DFT results

WMo2Te6 in C2/m, -1.2% biaxial strain in the (001) plane by HSE06 hybrid DFT (remark: doubtful: the average over energy may be far from the value at the Fermi level itself, and can even change the other way) -> density of states N(E) averaged over approximately E$_F$ ± 0.2 eV 0.369 states/eV per atom
BiTiZr$_2$ in Cmcm by r2SCAN meta-GGA -> density of states N(E) averaged over approximately E$_F$ ± 0.2 eV 0.999 states/eV per atom